Computed values

Y4S3 (C2/m, monoclinic)
functional: r²SCAN
intensity reflection coefficient at 450 nm: 49 %
intensity reflection coefficient at 550 nm: 63 %
intensity reflection coefficient at 633 nm: 62 %
intensity reflection coefficient at 650 nm: 62 %

Ca2CuIrO6 (P-1)
functional: r²SCAN
incompressibility: 121 GPa

Ag2HgGeSe3S (Cm)
functional: r2SCAN+rVV10
bulk modulus −V(∂P/∂V): 43.3 GPa

CoMn3W2 (R-3m, rhombohedral)
functional: r²SCAN
Fermi-level density of states: 0.80 per eV per atom

SnIn9Te6 (I4/m, tetragonal)
functional: r2SCAN+rVV10
electron occupation of the 5s subshell per tellurium atom: 1.7
occupied Te 5s band center relative to the Fermi level: -11.21 eV
electron occupation of the 5p subshell per tellurium atom: 4.2
occupied Te 5p band center relative to the Fermi level: -2.83 eV

Hf2ON2 (P1, triclinic)
functional: r²SCAN
electron effective mass at 6° from the normal to the bc plane: 0.37 m₀
conduction-band effective mass at 3° to the b direction: 0.69 m₀
m_e* (7° from c*): 1.1 m₀

C13H10F3N3O2 (P-1, triclinic)
functional: r2SCAN+rVV10
calculated electronic band gap: 2.5 eV

Ga3Zn8Ca3 (Immm, orthorhombic)
functional: r²SCAN
ε_2^inter(0.5 eV): 79
ε_2^inter(0.75 eV): 84
ε_2^inter(1 eV): 60
ε_2^inter(1.25 eV): 37
ε_2^inter(1.5 eV): 34
ε_2^inter(2 eV): 24

MnK2Te2 (Ibam, orthorhombic)
functional: r2SCAN+rVV10 shifted to the HSE06 gap
absorption threshold for vertical transitions at α = 1 μm⁻¹: 3.43 eV
calculated absorption edge offset above E_g: 0.12 eV
absorption threshold for vertical transitions at α = 10 μm⁻¹: 3.51 eV
absorption coefficient at 589 nm from direct transitions: 0.00 per μm
ideal solar cell efficiency η (thickness L = 0.5 μm, direct absorption): 1.5 %

beta-TeO2 (Pbca, orthorhombic)
functional: r2SCAN+rVV10 shifted to the HSE06 gap
RI at 589 nm (along a): 2.26
refractive index along the b axis at 589 nm: 2.43
refractive index n in the crystallographic c direction at λ = 589 nm: 2.18
experiment: refractive index = 2.18 (tellurite, orthorhombic, at 671 nm)

GaCu2SmSr2O7 (Ima2, orthorhombic)
functional: r²SCAN
m_e*: 1.00 m₀

AuCuF6 (R-3, rhombohedral)
functional: r2SCAN shifted to the HSE06 gap
ordinary-ray index of refraction at a wavelength of 589 nm: 1.67
refractive index n in the crystallographic c direction at λ = 589 nm: 1.92